DFT results

* InGaZnO4 in the amorphous phase, O atom (bonded to 2 In and 2 Ga at 1.86 to 2.61 Å), undefected host, quenched structure no. 5: r2SCAN meta-GGA (remark: such values missed their lab check; a learned potential made the glass) ¹⁷O QCC (C_Q) 4.55 MHz, quadrupolar asymmetry 0.66